TiI4(ads) on clean Ir(111), intact molecule, surface coverage 0.98 nm^-2 | r2SCAN+rVV10 (remark: partly dissociated, with a bond stretched by over 18%; at best metastable, as a reacted form is lower in r2SCAN+rVV10) | minimum Ti-Ir distance between adsorbate Ti and surface Ir 2.30 angstrom | minimum I-Ir distance between adsorbate I and surface Ir 2.72 angstrom | maximum adsorption-induced I–Ti bond length change 0.662 angstrom